- Bi2ScO6 (P321): r²SCAN energy width ΔE of the hyperbolic window 0.08 eV, avg. Im ε_inter for λ from 800 to 2500 nm 1.2
- CsK2TeF (P4/mmm): HSE calculated E_gap 2.89 eV
- RbAg3GeS4 (P21/m): r²SCAN+rVV10 size of the Ge NMR quadrupolar coupling C_Q 19.6 MHz, highest nuclear quadrupole resonance frequency of germanium 3.03 MHz
- Na4(O2)F5 (C2/m): r²SCAN number of electrons in occupied 2p states per O atom 3.5, occupied O 2p band centre relative to the VBM -6.90 eV, number of electrons in occupied 2p states per F atom 5.7, occupied F 2p band centre relative to the VBM -1.31 eV